Crystal; Space group; Functional; E_above_hull [meV per atom]; Cohesive energy of the solid [eV/atom]; Volumetric mass density [g/cm3]
C5H6AgN3O2; Fdd2, #43; r²SCAN+rVV10; 398; 4.54; 2.22